DFT results

HSE predicts that the Ge–S complex (Ge(C)–S(C)) in diamond (C) (charge -1, spin 1/2, about Cs symmetry, nucleus: C with 4 C at 1.50 to 1.58 Å, 1.5 Å from the atom with the most spin) has an isotropic ¹³C hyperfine coupling constant of 50.3 MHz, a dipolar part of the ¹³C hyperfine interaction, (A∥ − A_iso)/2 of 1.12 MHz, an integrated spin magnetization in the atom's Voronoi volume of 0.008 electrons, a s-projected spin magnetization within the atom's PAW sphere of 0.006 electrons and a p contribution to the site's PAW-sphere spin magnetisation of -0.006 electrons.

r²SCAN on HSE06 geometries predicts that the C–F complex (C(Si)–F(C)) in 4H-SiC (4H polytype, charge +2, spin 1/2, on the hexagonal site of Si and the quasi-cubic site of C, about Cs symmetry, nucleus: C with 4 Si at 1.88 to 1.89 Å, 4.42 Å from the atom with the most spin, mean of 2 alike) (remark: in a test radical the isotropic part was over 25% off the all-electron value) has an isotropic ¹³C hyperfine coupling constant of 23.3 MHz and a dipolar part of the ¹³C hyperfine interaction, (A∥ − A_iso)/2 of 1.47 MHz.